With PBEsol ΔSCF on r2SCAN+rVV10 geometries, we obtain for a surface Ge atom (bonded to 2 Cl, Si and Ge; 2.1 Å below the adsorbate-free surface's top heavy atom) beside intact adsorbed O2 on Si0.5Ge0.5(100)-(2×1), with one Cl on each dimer atom (coverage 0.82 per nm²) (remark: one random arrangement of the alloy; a 3p hole stands in for the 3d one; at best metastable, as a reacted form is lower; a bond of the surface opens; less sure, as electrons probably drifted into a level that the hole pulls down) an EB(Ge 3d5/2) (adsorbate-free surface E_vac = 0, calibrated to one experimental line) of 36.37 eV and a ΔEB(Ge 3d5/2) relative to the substrate line of 1.41 eV. With HSE06 ΔSCF on r2SCAN+rVV10 geometries, we obtain for a surface Ge atom (bonded to H and 3 Ge; 0.5 Å below the adsorbate-free surface's top heavy atom; one of 2 alike) beside the adsorbed product of the step H2 → H* + H* (H2 dissociates at a bond to H) on Ge(100)-p(2×2) (clean, buckled dimers) (coverage 0.78 per nm²) (remark: a 3p hole stands in for the 3d one; the product may have lower forms) an EB(Ge 3d5/2) (adsorbate-free surface E_vac = 0, calibrated to one experimental line) of 33.84 eV and a ΔEB(Ge 3d5/2) relative to the substrate line of 0.02 eV.